{"compound": "CaBaH4", "space_group": "P-6m2, No. 187", "method": "PBE+D3(BJ)", "volume per atom [Å3/atom]": 14.1}
{"compound": "δ′-NbN", "space_group": "P63/mmc", "system": "started as P63/mmc", "method": "DFT (PBEsol)", "density of states at the Fermi level [states/eV per atom]": 0.202, "⟨vF⟩ [10⁵ m/s]": 4.583}
{"compound": "ZrNbN2", "space_group": "P3m1", "system": "+2.25% shear strain between [1-100] and [0001]", "method": "CHGNet 0.3.0 (machine-learned potential)", "tangential stress [GPa]": 0.218}
{"compound": "FeCoNi2B4", "space_group": "Pm", "method": "DFT (PBE)", "remark": "doubtful: it includes the strain energy of another functional's geometry", "E_f [eV atom⁻¹]": -0.31}
{"compound": "MoReSTe3", "space_group": "P3m1", "method": "DFT (LDA)", "calculated VBM–CBM gap [eV]": 0.00}
{"compound": "Sn4AlInN2", "space_group": "P-6m2", "method": "DFT (PBEsol)", "calculated VBM–CBM gap [eV]": 0.00}
{"compound": "Al3NPAs", "space_group": "P3m1, No. 156", "method": "MACE-MPA-0 (machine-learned potential)", "remark": "without LO-TO splitting", "highest optical phonon frequency at Γ [cm-1]": 656}
{"compound": "Mn3CuZn4", "space_group": "Im-3m, No. 229", "system": "(111) in-plane biaxial strain of -3%", "method": "SevenNet-0 (machine-learned potential)", "energy relative to the unstrained structure [meV/atom]": 11.30, "mean in-plane stress σ∥ (positive = tensile) [GPa]": -4.326}
{"compound": "HfSiC2", "space_group": "P63mc, No. 186", "method": "DFT (PBE)", "E_f [eV atom⁻¹]": -0.06}
{"compound": "Sc3AlN4", "space_group": "Cmmm, No. 65", "system": "(001) in-plane biaxial strain of -1.6%", "method": "PET-OMAD-S (machine-learned potential)", "lowest optical phonon frequency at Γ (imaginary shown as negative) [cm-1]": 195.9}
{"compound": "Fe2InO4", "space_group": "R-3m, No. 166", "system": "ε_biax = +3% in the (0001) plane, all other strains zero", "method": "DFT (PBEsol)", "density of states within about 0.2 eV of the Fermi energy [states/eV per atom]": 0.544, "DOS spin polarization near EF [%]": -97.74, "maximum spin magnetic moment on a single atom [μB]": 3.821, "energy relative to the unstrained structure [meV/atom]": 24.85, "mean in-plane stress σ∥ (positive = tensile) [GPa]": 10.65}
{"compound": "ZrVN2", "space_group": "P-6m2, No. 187", "method": "PET-OMat-S (machine-learned potential)", "c44 [GPa]": 75.42, "ν_VRH": 0.305, "polycrystalline longitudinal elastic wave velocity vl [km s⁻¹]": 7.663, "transverse wave speed cT in a polycrystalline solid [km s⁻¹]": 4.060, "Debye temperature from elastic constants [K]": 620.7}
{"compound": "Ca2TiSnO6", "space_group": "Pmm2, No. 25", "method": "DFT (r2SCAN)", "remark": "doubtful: the cell is unstable against strain in DFT", "isotropic shear modulus μ (Hill approximation) [GPa]": 62.98, "Young's modulus E in the Hill approximation [GPa]": 165.1, "ν_VRH": 0.311, "polycrystalline longitudinal elastic wave velocity vl [km s⁻¹]": 7.107, "transverse wave speed cT in a polycrystalline solid [km s⁻¹]": 3.722, "Debye temperature from elastic constants [K]": 533.8}
{"compound": "CsCrP2Se7", "space_group": "C2, No. 5", "method": "DFT (PBE)", "cell length a [angstrom]": 9.227, "lattice parameter b [angstrom]": 10.30, "c [angstrom]": 7.448, "crystallographic density Dx [g/cm3]": 3.794, "average nearest-neighbour interatomic distance [angstrom]": 2.396, "angle between the a and c axes of the conventional cell [deg]": 98.41}
{"compound": "ZrSiC2", "space_group": "R3m, No. 160", "system": "under uniaxial strain of +2.25% in the [0001] direction, other dimensions fixed", "method": "PET-MAD-S 1.6+D3(BJ) (machine-learned potential)", "energy relative to the unstrained structure [meV/atom]": 7.163, "uniaxial normal stress (compression negative) [GPa]": 7.549}
{"compound": "HfTiO2", "space_group": "P-6, No. 174", "method": "DFT (PBE)", "E_f [eV atom⁻¹]": -2.54}